Calculated properties

Compound  Symmetry  Case  Functional  Remark  Result
La3Rh9B2Sb  P-3m1  -  HSE06  -  density of electronic states g(E) within roughly 0.4 eV on either side of the Fermi level 0.458 states/eV per atom
monoclinic PtPdIn  C2/m, no. 12  point defect Pt_Pd⁰, simulation box of 36 atoms  r2SCAN  -  density of electronic states g(E) within roughly 0.4 eV on either side of the Fermi level 0.340 states/eV per atom
Nb14WZn  P4/mmm  neutral W-on-Nb antisite (site 1 of 5), 32-atom cell  r2SCAN  -  density of electronic states g(E) within roughly 0.4 eV on either side of the Fermi level 1.016 states/eV per atom
ScMnFe4  F-43m  Mo substituting for Fe, 3.12% Mo  r2SCAN+rVV10  doubtful  density of electronic states g(E) within roughly 0.4 eV on either side of the Fermi level 1.019 states/eV per atom; spin polarisation of the electronic states near the Fermi level -52.64 %; net spin magnetisation per cell 96.51 μ_B; largest local magnetic moment (spin contribution) 3.812 μ_B
tetragonal ScB4  P4/mbm, no. 127  point defect Nb_Sc, 1/8 substitution  PBEsol  -  density of electronic states g(E) within roughly 0.4 eV on either side of the Fermi level 0.151 states/eV per atom
tetragonal Pt12PdIn3  P4/mmm, no. 123  -  r2SCAN+D3(BJ)  -  density of electronic states g(E) within roughly 0.4 eV on either side of the Fermi level 0.789 states/eV per atom
orthorhombic Ca3PdGe3  Cmcm, no. 63  point defect C_i⁰, simulation box of 28 atoms  PBEsol  -  density of electronic states g(E) within roughly 0.4 eV on either side of the Fermi level 0.368 states/eV per atom
Sr2Au4AgZn3  P-4m2  neutral Zn vacancy (4-fold site), 30-atom cell  r2SCAN+SOC  -  density of electronic states g(E) within roughly 0.4 eV on either side of the Fermi level 0.356 states/eV per atom
cubic CaRh3O4  Pm-3n, no. 223  point defect V_O⁰, simulation box of 32 atoms  HISS  doubtful: the average over energy may be far from the value at the Fermi level itself, and can even change the other way  density of electronic states g(E) within roughly 0.4 eV on either side of the Fermi level 0.411 states/eV per atom
Cu3SbS4  Pmn21  Cr substituting for Cu (site 1 of 2), 1 in 12  GAM  -  density of electronic states g(E) within roughly 0.4 eV on either side of the Fermi level 0.442 states/eV per atom
tetragonal TiCrAl6  P4/mmm, no. 123  -  SCAN  -  density of electronic states g(E) within roughly 0.4 eV on either side of the Fermi level 0.358 states/eV per atom; spin polarisation of the electronic states near the Fermi level -27.61 %; largest local magnetic moment (spin contribution) 2.932 μ_B
Nb3Cu2  I4/mmm  -  rMS-RPBEl  -  density of electronic states g(E) within roughly 0.4 eV on either side of the Fermi level 0.615 states/eV per atom
tetragonal Nb8V  I4/mmm, no. 139  point defect W_Nb (14-fold site), 4.17% W doping  r2SCAN+SOC  -  density of electronic states g(E) within roughly 0.4 eV on either side of the Fermi level 1.344 states/eV per atom
Ru2PtNiAl4  P4mm  In substituting for Ru (14-fold site), 1 in 8  r2SCAN  -  density of electronic states g(E) within roughly 0.4 eV on either side of the Fermi level 0.302 states/eV per atom
trigonal TiV3C2Ge2  P3m1, no. 156  -  HISS  -  density of electronic states g(E) within roughly 0.4 eV on either side of the Fermi level 0.363 states/eV per atom
Hf5Ti2C3N4  R3m  Zr substituting for Hf (site 5 of 5), 20% Zr  HSE06  -  density of electronic states g(E) within roughly 0.4 eV on either side of the Fermi level 0.222 states/eV per atom
orthorhombic TaIr  Pmma, no. 51  point defect Ca_Ta (site 1 of 2), 1/12 substitution  r2SCAN  -  density of electronic states g(E) within roughly 0.4 eV on either side of the Fermi level 0.720 states/eV per atom
tetragonal ScZr4N4  I4/m, no. 87  point defect Y_Sc, 1/4 substitution  PBEsol  -  density of electronic states g(E) within roughly 0.4 eV on either side of the Fermi level 0.354 states/eV per atom
monoclinic Fe4Pt3Cu2  C2/m, no. 12  -  PBEsol  -  density of electronic states g(E) within roughly 0.4 eV on either side of the Fermi level 0.784 states/eV per atom; spin polarisation of the electronic states near the Fermi level -46.52 %; largest local magnetic moment (spin contribution) 2.763 μ_B
cubic LaY3Po4  Pm-3m, no. 221  -  r2SCAN  -  density of electronic states g(E) within roughly 0.4 eV on either side of the Fermi level 0.680 states/eV per atom; maximum phonon frequency at Γ (simulation cell) 151.1 cm⁻¹
orthorhombic TaW3S8  Imm2, no. 44  point defect V_W⁰ (site 2 of 2), simulation box of 24 atoms  HSE06+D3(BJ)  -  density of electronic states g(E) within roughly 0.4 eV on either side of the Fermi level 0.167 states/eV per atom
tetragonal Pt3PdNi4  P4mm, no. 99  point defect Cu_Ni (site 2 of 4), 12.5% Cu doping  r2SCAN  -  density of electronic states g(E) within roughly 0.4 eV on either side of the Fermi level 0.967 states/eV per atom; spin polarisation of the electronic states near the Fermi level -52.93 %; net spin magnetisation per cell 8.246 μ_B; largest local magnetic moment (spin contribution) 1.029 μ_B
monoclinic Sc6O5  C2/m, no. 12  point defect F_O (site 3 of 3), 1/15 substitution  r2SCAN+D3(BJ)-ATM  -  density of electronic states g(E) within roughly 0.4 eV on either side of the Fermi level 0.479 states/eV per atom
trigonal Pt5SSe4Te5  P3m1, no. 156  point defect Cu_i⁰, simulation box of 45 atoms  MGGAC  -  density of electronic states g(E) within roughly 0.4 eV on either side of the Fermi level 0.338 states/eV per atom
orthorhombic CoNi3Cu2Al6  Amm2, no. 38  -  PBEsol  -  density of electronic states g(E) within roughly 0.4 eV on either side of the Fermi level 0.391 states/eV per atom
tetragonal ScTiNi4Al2  P4/mmm, no. 123  point defect W_Ti, 1/4 substitution  PBEsol  -  density of electronic states g(E) within roughly 0.4 eV on either side of the Fermi level 0.672 states/eV per atom
tetragonal PtPd8  I4/mmm, no. 139  point defect O_i⁰, simulation box of 27 atoms  rev-vdW-DF2  -  density of electronic states g(E) within roughly 0.4 eV on either side of the Fermi level 1.541 states/eV per atom
orthorhombic TaTi2Fe3As3  Amm2, no. 38  -  MGGAC  -  density of electronic states g(E) within roughly 0.4 eV on either side of the Fermi level 0.674 states/eV per atom
trigonal Ta2WN3  P31m, no. 157  -  r2SCAN  doubtful: the cell's symmetry or starting geometry may have kept it from a lower structure  density of electronic states g(E) within roughly 0.4 eV on either side of the Fermi level 0.491 states/eV per atom
tetragonal VSiTe  P4/nmm, no. 129  -  r2SCAN+SOC  -  density of electronic states g(E) within roughly 0.4 eV on either side of the Fermi level 0.558 states/eV per atom
monoclinic Li3Ag6Au2  C2/m, no. 12  -  vdW-DF-cx  -  density of electronic states g(E) within roughly 0.4 eV on either side of the Fermi level 0.264 states/eV per atom
tetragonal Y4Ge2N  I4/mmm, no. 139  point defect Si_Ge, 1/10 substitution  r2SCAN+SOC  -  density of electronic states g(E) within roughly 0.4 eV on either side of the Fermi level 0.577 states/eV per atom